First-principles data

Task: estimate the PBE result for rhombohedral BiAlO₃ [#160] (+1.5% uniaxial strain along [11-20]).
Answer: hole effective mass (harmonic mean over directions) 1.420 mₑ, total energy per atom referenced to zero strain 1.287 meV/atom and longitudinal stress in uniaxial tension (+) or compression (−) 2.537 GPa

Q: What does PBEsol give for orthorhombic K₃Ca₂SbO₆ [#70] (remark: doubtful)?
A: The hole effective mass (harmonic mean over directions) is 2.634 mₑ.

Q: What does LDA give for GaPO4 [Pnma]?
A: The hole effective mass (harmonic mean over directions) is 1.758 mₑ.

Q: What does AM05 give for monoclinic CdHgZn₂S₄ [#8] (-1% biaxial strain in the (100) plane)?
A: The hole effective mass (harmonic mean over directions) is 0.307 mₑ, the total energy per atom referenced to zero strain is 1.448 meV/atom and the mean in-plane normal stress in the tension-positive convention is -1.050 GPa.

Task: estimate the LDA result for hexagonal WMoS₂Se₂ [#187].
Answer: hole effective mass (harmonic mean over directions) 0.749 mₑ

Q: What does PBE give for monoclinic ordered Si₀.₅Ge₀.₅ [#8] (+0.8% uniaxial strain along [010])?
A: The hole effective mass (harmonic mean over directions) is 0.131 mₑ, the total energy per atom referenced to zero strain is 0.504 meV/atom and the longitudinal stress in uniaxial tension (+) or compression (−) is 0.991 GPa.

Task: estimate the r²SCAN+D3(BJ) result for trigonal In₂Ga₆Se₅S₃ [#156].
Answer: hole effective mass (harmonic mean over directions) 0.333 mₑ

Q: What does PBEsol give for wurtzite-derived zinc silicon nitride?
A: The hole effective mass (harmonic mean over directions) is 1.185 mₑ.